With RPBE, we obtain for Al-site Ni at the [1-10] symmetric tilt Σ3 (112) grain boundary in CsCl-type NiAl (one antisite atom per 0.80 nm²) (remark: not checked against measurements) an impurity segregation energy at the most favourable site with respect to a substitutional lattice site in bulk NiAl (negative = exothermic) of -0.40 eV.